## Si(100)-2×1 saturated with one NH2 and one H per dimer (NH2 groups aligned on one side of the row), band of the symmetric Si-N stretch of NH bonded to two Si (mixed with the rock of CH3 bonded to Si; Si-C stretch of CH3 bonded to Si; one mode per cell) at the reacting site after the step N-H* + SiMe3(NMe2) → N-SiMe3* + HNMe2, computational cell 1.2 nm² in area
r2SCAN+rVV10 results
remark: the product may have lower forms
mean bond length ⟨r⟩ of the stretching bonds: 1.731 Å
Cartesian force constant of the bonded pair projected onto the bond axis: 19.4 eV/Å²
contrib. of named motion to band: 31 %

## amorphous InGaZnO4 surface model (OH coverage = 6.9 nm⁻²), band of the O-H stretch of OH bonded to Ga and In (one mode per cell) at the reacting site before the step O-H* + Si(OEt)4 → O-Si(OEt)3* + EtOH, computational cell 1.2 nm² in area
r2SCAN+rVV10 results
remark: one small patch, and a learned potential made the glass
mean bond length ⟨r⟩ of the stretching bonds: 0.965 Å
Cartesian force constant of the bonded pair projected onto the bond axis: 48.9 eV/Å²

## β-Si3N4(0001) surface terminated with 6.0 OH and 6.0 NH per nm², band of the symmetric N-C stretch of CH3 bonded to N (3 modes per cell) at the reacting site after the step O-H* + Hf(NMe2)4 → O-Hf(NMe2)3* + HNMe2, computational cell 1.5 nm² in area
DFT (PBEsol) results
remark: the product may have lower forms
mean bond length ⟨r⟩ of the stretching bonds: 1.448 Å

## clean (111) surface of iridium, band of the C-H stretch of CH bonded to two C and Ir (the lower in wavenumber of 2 such; one mode per cell) at the reacting site before the step C5H5* + H* → CpH (earlier: CpH dissociates at a bond to H), computational cell 1.0 nm² in area
DFT (PBEsol) results
mean bond length ⟨r⟩ of the stretching bonds: 1.099 Å

## amorphous SiO2 surface model (OH coverage = 4.1 nm⁻²), band of the Si-O stretch of OH bonded to Si (mixed with the motion of the slab's own bonds; the lower in wavenumber of 2 such; 3 modes per cell), computational cell 1.5 nm² in area
HSE06-D3(BJ) results
remark: one small patch, and a learned potential made the glass
mean bond length ⟨r⟩ of the stretching bonds: 1.624 Å

## hydroxylated m-HfO2(-111) with 2.3 terminal and 2.3 bridging OH groups per nm², band of the Hf-O stretch of OH bonded to Hf and Zr (one mode per cell) at the reacting site after the step O-H* + ZrCl4 → O-ZrCl3* + HCl, computational cell 1.3 nm² in area
r2SCAN+rVV10 results
remark: the product may have lower forms
mean bond length ⟨r⟩ of the stretching bonds: 2.144 Å
Cartesian force constant of the bonded pair projected onto the bond axis: 6.5 eV/Å²

## clean (110) surface of tungsten, band of the C-H stretch of CH3 bonded to Si and W (the lower in wavenumber of 2 such; 2 modes per cell) at the reacting site after the step SiMe3(NMe2) → SiMe3* + NMe2*, computational cell 1.1 nm² in area
rev-vdW-DF2 results
remark: the product may have lower forms
mean bond length ⟨r⟩ of the stretching bonds: 1.138 Å

## Ru(0001) with 0.25 ML of O in hcp hollows, (2×2), band of the symmetric C-H stretch of CH3 bonded to Al (one mode per cell) at the reacting site after the step AlMe3 → AlMe2* + Me*, computational cell 1.0 nm² in area
DFT (PBEsol) results
remark: the product may have lower forms
mean bond length ⟨r⟩ of the stretching bonds: 1.104 Å

## Si0.75Ge0.25(001)-2×1 (clean), band of the Si-Si stretch of SiH bonded to two Cl and Si (mixed with the symmetric Si-Cl stretch of Cl bonded to Si; motion of the slab's own bonds; one mode per cell) at the reacting site after the step SiH2Cl2(g) → SiHCl2* + H* (at the two atoms of one dimer (bare Si and bare Si)), computational cell 2.4 nm² in area
rev-vdW-DF2 results
remark: the product may have lower forms
mean bond length ⟨r⟩ of the stretching bonds: 2.329 Å

## bare Mo(110), band of the symmetric C-H stretch of CH3 bonded to Si (one mode per cell) at the reacting site before the step Cl* + SiMe3* → SiMe3Cl (earlier: SiMe3Cl dissociates at its bond to Cl), 1.1 nm² cell
DFT (PBEsol) results
mean bond length ⟨r⟩ of the stretching bonds: 1.105 Å

## AlN(10-10) with all Al on-top sites singly occupied by OH and all N on-top sites by H, band of the Al-O stretch of OH bonded to Al (mixed with the motion of the slab's own bonds; 2 modes per cell) at the reacting site after the step O-H* + SiMe3(NMe2) → O-SiMe3* + HNMe2, computational cell 0.9 nm² in area
rev-vdW-DF2 results
remark: the product may have lower forms
mean bond length ⟨r⟩ of the stretching bonds: 1.748 Å

## hydroxyl-terminated α-Al2O3(0001) (15.3 μ-OH/nm²), band of the Al-O stretch of OH bonded to two Al (one mode per cell) at the reacting site before the step O-HfCl3* + H2O → O-HfCl2(OH)* + HCl (earlier: HfCl4 binds at O-H and loses Cl as HCl), computational cell 1.4 nm² in area
DFT (PBEsol) results
mean bond length ⟨r⟩ of the stretching bonds: 1.812 Å

## clean (111) surface of gold, band of the Au-Si stretch of Si bonded to Au and three C (mixed with the skeletal bend at Si bonded to Au and three C; one mode per cell) at the reacting site after the step SiMe3(NMe2) → SiMe3* + NMe2*, computational cell 1.2 nm² in area
r2SCAN+rVV10 results
remark: the real surface's full reconstruction is left out; the product may have lower forms
mean bond length ⟨r⟩ of the stretching bonds: 2.401 Å
Cartesian force constant of the bonded pair projected onto the bond axis: 6.0 eV/Å²
contrib. of named motion to band: 50 %

## fluorinated monoclinic ZrO2(-111), with 18.0 F per nm², band of the antisymmetric Zr-F stretch of F bonded to three Zr (mixed with the Zr-F stretch of F bonded to two Zr; one mode per cell), 1.3 nm² cell
r2SCAN+rVV10 results
mean bond length ⟨r⟩ of the stretching bonds: 2.080 Å
Cartesian force constant of the bonded pair projected onto the bond axis: 9.1 eV/Å²
contrib. of named motion to band: 49 %

## hydroxylated hexagonal La2O3(0001), with 10.0 OH per nm², band of the O-H stretch of weakly hydrogen-bonded OH bonded to three La (2 modes per cell) at the reacting site after the step O-H* + MoO2Cl2 → O-MoO2Cl* + HCl, 1.2 nm² cell
r2SCAN+rVV10 results
remark: one of several forms of this termination; the product may have lower forms
mean bond length ⟨r⟩ of the stretching bonds: 0.964 Å
Cartesian force constant of the bonded pair projected onto the bond axis: 48.9 eV/Å²
hydrogen bond length H···Cl or H···O: 2.59 Å

## fluorinated rutile TiO2(110), with 5.2 terminal F and 5.2 bridging F per nm², band of the symmetric Ti-F stretch of F bonded to two Ti (mixed with the motion of the slab's own bonds; 6 modes per cell), computational cell 1.1 nm² in area
DFT (PBEsol) results
remark: one of several forms of this termination
mean bond length ⟨r⟩ of the stretching bonds: 1.974 Å